Simulation summary

| Formula | Space group | Case | Method | Remark | Result |
|---|---|---|---|---|---|
| alpha-quartz GeO2 | P3121 | vacancy of O next to a vacancy of O | PBE0 | - | (0/−1) charge transition level above the VBM 5.66 eV; (−1/−2) charge transition level above the VBM 5.86 eV |
| a-Hf–Si–O (16.7 at.% Hf, 16.7 at.% Si and 66.7 at.% O) | - | Cr_Si defect, mean of the individual site values | HSE06 | this method failed its lab check; a learned potential made the glass | (+2/+1) charge transition level above the VBM 0.54 eV; (+2/+1) charge transition level below the CBM 5.39 eV; (+1/0) charge transition level above the VBM 1.16 eV; (+1/0) charge transition level below the CBM 4.78 eV; (0/−1) charge transition level above the VBM 2.90 eV; (0/−1) charge transition level below the CBM 3.03 eV |
| MgB2C2 | Cmce | B vacancy, site 8f at 0 0.09 0.22 | HSE06 | further charges may be stable | (−2/−3) charge transition level above the VBM 1.68 eV; (−2/−3) charge transition level below the CBM 0.22 eV |
| cubic SiAs₄Se₈ | F4̄3m | Seᵢ defect | HSE06 | further charges may be stable | (+4/+2) charge transition level above the VBM 0.03 eV; (+4/+2) charge transition level below the CBM 1.00 eV; (+2/0) charge transition level above the VBM 0.34 eV; (+2/0) charge transition level below the CBM 0.69 eV |
| orthorhombic MgGeO₃ | Pbca | Sb_Ge defect, on the 8c site with fractional coordinates (0.04, 0.73, 0.65) | DD-RSH-CAM | - | (+1/0) charge transition level above the VBM 5.14 eV; (+1/0) charge transition level below the CBM 2.00 eV; (0/−1) charge transition level above the VBM 5.53 eV; (0/−1) charge transition level below the CBM 1.61 eV |
| monoclinic Sr₂V₂O₇ | C2/m | Mo_V defect | r2SCAN with HSE06 band edges | - | (+1/0) charge transition level above the VBM 3.81 eV |
| Rb2Zn2AsP | P-6m2 | Cr on Zn's site, site 1c at 1/3 2/3 0 | DD-RSH-CAM | - | (0/−1) charge transition level above the VBM 1.39 eV; (0/−1) charge transition level below the CBM 0.02 eV |
| γ-TeO₂ | - | Cuᵢ defect | r2SCAN with HSE06 band edges | - | (+3/+2) charge transition level above the VBM 0.37 eV |